## Sc<sub>5</sub>Ga<sub>2</sub>Sn<sub>2</sub> in Cmce
r2SCAN results
intraband plasma frequency: 1.97 eV
r.m.s. Fermi speed: 2.54 ×10⁵ m/s
ρλ: 35.5 ×10⁻¹⁶ Ω m²
lowest free-carrier plasma energy: 1.75 eV
maximum Drude plasma frequency: 2.25 eV
ρ × λ (best axis): 27.8 ×10⁻¹⁶ Ω m²

## YNi4Pd in F-43m
r2SCAN results
intraband plasma frequency: 3.27 eV
r.m.s. Fermi speed: 2.40 ×10⁵ m/s
ρλ: 12.2 ×10⁻¹⁶ Ω m²
transport spin polarization P<sub>t</sub>: -10 %

## U<sub>3</sub>Cu<sub>3</sub>Sn<sub>4</sub> in I-43d
r2SCAN results
intraband plasma frequency: 1.13 eV
r.m.s. Fermi speed: 1.27 ×10⁵ m/s
ρλ: 53.3 ×10⁻¹⁶ Ω m²

## LaY<sub>2</sub>Sb<sub>3</sub> in Immm
r2SCAN+rVV10 results
intraband plasma frequency: 1.78 eV
r.m.s. Fermi speed: 6.04 ×10⁵ m/s
ρλ: 95.6 ×10⁻¹⁶ Ω m²
lowest free-carrier plasma energy: 1.77 eV
maximum Drude plasma frequency: 1.80 eV
ρ × λ (best axis): 93.3 ×10⁻¹⁶ Ω m²

## Sc<sub>8</sub>CuGa<sub>2</sub> in C2/m
r2SCAN results
intraband plasma frequency: 1.26 eV
r.m.s. Fermi speed: 1.45 ×10⁵ m/s
ρλ: 49.2 ×10⁻¹⁶ Ω m²
lowest free-carrier plasma energy: 1.00 eV
maximum Drude plasma frequency: 1.51 eV
ρ × λ (best axis): 32.5 ×10⁻¹⁶ Ω m²

## ScHfNi<sub>2</sub>Ga<sub>4</sub> in Amm2
r2SCAN results
intraband plasma frequency: 3.55 eV
r.m.s. Fermi speed: 5.56 ×10⁵ m/s
ρλ: 23.8 ×10⁻¹⁶ Ω m²
lowest free-carrier plasma energy: 2.11 eV
maximum Drude plasma frequency: 4.14 eV
ρ × λ (best axis): 17.5 ×10⁻¹⁶ Ω m²

## orthorhombic V₂MoMnB₄ in #25
r2SCAN results
intraband plasma frequency: 2.66 eV
r.m.s. Fermi speed: 2.79 ×10⁵ m/s
ρλ: 20.9 ×10⁻¹⁶ Ω m²
lowest free-carrier plasma energy: 1.83 eV
maximum Drude plasma frequency: 3.26 eV
ρ × λ (best axis): 13.8 ×10⁻¹⁶ Ω m²

## Sc6SiSe2S3 in C2/m
r2SCAN results
intraband plasma frequency: 3.80 eV
r.m.s. Fermi speed: 4.90 ×10⁵ m/s
ρλ: 17.9 ×10⁻¹⁶ Ω m²
lowest free-carrier plasma energy: 3.50 eV
maximum Drude plasma frequency: 4.19 eV
ρ × λ (best axis): 15.3 ×10⁻¹⁶ Ω m²

## ZrCu<sub>2</sub> in I4/mmm
r2SCAN results
intraband plasma frequency: 2.69 eV
r.m.s. Fermi speed: 3.38 ×10⁵ m/s
ρλ: 25.9 ×10⁻¹⁶ Ω m²
lowest free-carrier plasma energy: 1.80 eV
maximum Drude plasma frequency: 3.04 eV
ρ × λ (best axis): 19.8 ×10⁻¹⁶ Ω m²

## Ca<sub>2</sub>Ag<sub>4</sub>Zn<sub>3</sub>In in P-4m2
r2SCAN results
intraband plasma frequency: 5.52 eV
r.m.s. Fermi speed: 7.84 ×10⁵ m/s
ρλ: 13.6 ×10⁻¹⁶ Ω m²
lowest free-carrier plasma energy: 3.57 eV
maximum Drude plasma frequency: 6.27 eV
ρ × λ (best axis): 10.6 ×10⁻¹⁶ Ω m²

## Co<sub>7</sub>Ga<sub>3</sub> in C2/m
r2SCAN results
intraband plasma frequency: 5.40 eV
r.m.s. Fermi speed: 5.21 ×10⁵ m/s
ρλ: 11.9 ×10⁻¹⁶ Ω m²
lowest free-carrier plasma energy: 4.98 eV
maximum Drude plasma frequency: 5.77 eV
ρ × λ (best axis): 9.17 ×10⁻¹⁶ Ω m²

## La<sub>5</sub>AuS<sub>4</sub> in C2/m
r2SCAN+rVV10 results
intraband plasma frequency: 2.44 eV
r.m.s. Fermi speed: 2.86 ×10⁵ m/s
ρλ: 26.0 ×10⁻¹⁶ Ω m²
lowest free-carrier plasma energy: 1.91 eV
maximum Drude plasma frequency: 2.81 eV
ρ × λ (best axis): 20.8 ×10⁻¹⁶ Ω m²

## CaNi2Al in Pmmn
r2SCAN results
intraband plasma frequency: 3.80 eV
r.m.s. Fermi speed: 4.93 ×10⁵ m/s
ρλ: 18.0 ×10⁻¹⁶ Ω m²
lowest free-carrier plasma energy: 1.83 eV
maximum Drude plasma frequency: 4.81 eV
ρ × λ (best axis): 12.3 ×10⁻¹⁶ Ω m²

## TiNbSi<sub>2</sub>Sb<sub>2</sub> in P4mm
r2SCAN results
intraband plasma frequency: 2.97 eV
r.m.s. Fermi speed: 4.46 ×10⁵ m/s
ρλ: 25.5 ×10⁻¹⁶ Ω m²
lowest free-carrier plasma energy: 1.93 eV
maximum Drude plasma frequency: 3.38 eV
ρ × λ (best axis): 20.2 ×10⁻¹⁶ Ω m²

## La<sub>8</sub>Sn<sub>5</sub>Bi in I-4
r2SCAN results
intraband plasma frequency: 1.23 eV
r.m.s. Fermi speed: 1.39 ×10⁵ m/s
ρλ: 50.4 ×10⁻¹⁶ Ω m²
lowest free-carrier plasma energy: 1.16 eV
maximum Drude plasma frequency: 1.35 eV
ρ × λ (best axis): 43.4 ×10⁻¹⁶ Ω m²

## Sc<sub>4</sub>Co<sub>2</sub>Ag in R-3m
r2SCAN results
intraband plasma frequency: 3.00 eV
r.m.s. Fermi speed: 3.26 ×10⁵ m/s
ρλ: 18.8 ×10⁻¹⁶ Ω m²
lowest free-carrier plasma energy: 2.79 eV
maximum Drude plasma frequency: 3.11 eV
ρ × λ (best axis): 17.5 ×10⁻¹⁶ Ω m²

## Tl2Ni2O5 in P4/mmm
r2SCAN+U results
intraband plasma frequency: 3.73 eV
r.m.s. Fermi speed: 4.81 ×10⁵ m/s
ρλ: 17.9 ×10⁻¹⁶ Ω m²
lowest free-carrier plasma energy: 0.98 eV
maximum Drude plasma frequency: 4.51 eV
ρ × λ (best axis): 12.3 ×10⁻¹⁶ Ω m²

## ZrMnGa in Imma
r2SCAN results
intraband plasma frequency: 3.58 eV
r.m.s. Fermi speed: 3.50 ×10⁵ m/s
ρλ: 14.9 ×10⁻¹⁶ Ω m²
lowest free-carrier plasma energy: 3.25 eV
maximum Drude plasma frequency: 4.09 eV
ρ × λ (best axis): 11.6 ×10⁻¹⁶ Ω m²

## RbSn<sub>4</sub>S<sub>8</sub> in C2/m
r2SCAN+rVV10 results
intraband plasma frequency: 2.22 eV
r.m.s. Fermi speed: 4.91 ×10⁵ m/s
ρλ: 49.0 ×10⁻¹⁶ Ω m²
lowest free-carrier plasma energy: 0.13 eV
maximum Drude plasma frequency: 2.72 eV
ρ × λ (best axis): 32.7 ×10⁻¹⁶ Ω m²

## Zr<sub>2</sub>Al<sub>3</sub>C<sub>4</sub> in P6<sub>3</sub>/mmc
r2SCAN results
intraband plasma frequency: 3.79 eV
r.m.s. Fermi speed: 7.96 ×10⁵ m/s
ρλ: 27.2 ×10⁻¹⁶ Ω m²
lowest free-carrier plasma energy: 0.67 eV
maximum Drude plasma frequency: 4.62 eV
ρ × λ (best axis): 18.4 ×10⁻¹⁶ Ω m²

## Y<sub>3</sub>Mg<sub>2</sub>Au<sub>3</sub>Zn in Amm2
r2SCAN results
intraband plasma frequency: 3.88 eV
r.m.s. Fermi speed: 4.34 ×10⁵ m/s
ρλ: 15.9 ×10⁻¹⁶ Ω m²
lowest free-carrier plasma energy: 3.14 eV
maximum Drude plasma frequency: 4.87 eV
ρ × λ (best axis): 9.25 ×10⁻¹⁶ Ω m²

## Y<sub>3</sub>PtAl<sub>3</sub>Ge<sub>2</sub> in P-62m
r2SCAN results
intraband plasma frequency: 3.10 eV
r.m.s. Fermi speed: 3.97 ×10⁵ m/s
ρλ: 23.0 ×10⁻¹⁶ Ω m²
lowest free-carrier plasma energy: 2.77 eV
maximum Drude plasma frequency: 3.25 eV
ρ × λ (best axis): 21.1 ×10⁻¹⁶ Ω m²

## Y<sub>3</sub>Fe<sub>2</sub>Sn<sub>4</sub> in P-1
r2SCAN results
intraband plasma frequency: 1.72 eV
r.m.s. Fermi speed: 2.70 ×10⁵ m/s
ρλ: 47.0 ×10⁻¹⁶ Ω m²
lowest free-carrier plasma energy: 1.52 eV
maximum Drude plasma frequency: 1.96 eV
ρ × λ (best axis): 38.2 ×10⁻¹⁶ Ω m²

## Y<sub>2</sub>Pd<sub>9</sub>Zn in P4/mmm
r2SCAN results
intraband plasma frequency: 3.43 eV
r.m.s. Fermi speed: 3.01 ×10⁵ m/s
ρλ: 15.7 ×10⁻¹⁶ Ω m²
lowest free-carrier plasma energy: 2.59 eV
maximum Drude plasma frequency: 3.79 eV
ρ × λ (best axis): 13.8 ×10⁻¹⁶ Ω m²